First-principles data

The (001) surface of ScTiSi in P4/nmm (14.3 Å film) was studied in r2SCAN+rVV10, where its electronic density of states near the Fermi level (within about 0.2 eV) equals 0.768 states/eV per atom.